DFT-r2SCAN run on CoIr2W (Amm2), neutral vacancy on the W sublattice (site 2 of 2), 32-atom simulation cell (remark: doubtful) finished: M_tot per cell = 10.45 Bohr magnetons
r²SCAN+D4 run on In2S2Se (R-3m), sheet, 2 layers (remark: doubtful: the cells may differ in a second way, such as a distortion that only some of them made, so their differences needn't come from the stated change) finished: effective mass of electrons = 0.28 m_e